First-principles data

[TM] Ti2IrNiCu2Al2 in P-4m2, No. 115, neutral aluminum on the iridium site (Al_Ir), 32-atom cell: density of states within about 0.4 eV of the Fermi energy = 0.491 states/eV per atom